At the transition-state theory on rev-vdW-DF2//r2SCAN+rVV10 (no better than guessing on published processes) level, the initial uptake of tricarbonyl(trimethylenemethane)ruthenium after the inhibitor N,N-dimethylaniline (100 Pa; a full layer wherever it stays) on uncovered Ru(0001) compared with a SiOCH surrogate, methylated amorphous SiO2 carrying 2.8 Si-bound CH3 and 1.4 OH per nm² (precursor at 10 Pa) (remark: this method missed its lab check on sticking probabilities; first steps on ideal surfaces, not a film's selectivity; one patch of a glass that a learned potential made; the limits are for a further step that takes 1 s or no time; the slab may have a lower form; this approach missed its lab check on selectivity; uptake on Ru(0001) is rough; uptake on SiOCH may be too low) shows a lower limit of log10 of the uptake-rate ratio Ru(0001)/SiOCH at 250 °C of -4.8, a lower limit of log10 of the uptake-rate ratio Ru(0001)/SiOCH at 350 °C of -4.1, an upper limit of the common logarithm of the uptake rate on Ru(0001) divided by that on SiOCH, 250 °C of -2.4 and an upper limit of the common logarithm of the uptake rate on Ru(0001) divided by that on SiOCH, 350 °C of 0.1.